the gas-phase dissociative electron attachment e⁻ + toluene → CH2Ph⁻ + H by r2SCAN-D4//ωB97X-D3(BJ) (remark: not checked against measurements) -> thermochemical threshold energy at 0 K 2.79 eV